DFT results

formula, space group, theory, remark, energy of mixing from Na2PtSe2 and Na2PdSe2 in the Cmc21 structure [meV/atom]
Na4PdPtSe4, Cm, hybrid DFT (HSE06), doubtful: it includes the strain energy of another functional's geometry, 0.074